DFT results

| crystal | space group | system | functional | remark | result |
|---|---|---|---|---|---|
| Mg6RhAg2 | P-3m1 | (10-10)-oriented surface, 8.0 Å thin film | DFT-r2SCAN | - | mean nearest-neighbour (NN) spacing 2.712 Å; extent of the slab's atomic coordinates along the surface normal 7.172 Å; minimum distance between any two atoms 2.623 Å |
| Y5Ni2Te | Fmmm | neutral O at an interstitial site, supercell size: 32 atoms | DFT-PBEsol | doubtful: it relaxed to a cell whose proportions differ from the given one's by over 8% | density of states within about 0.4 eV of the Fermi energy 0.951 states/eV per atom |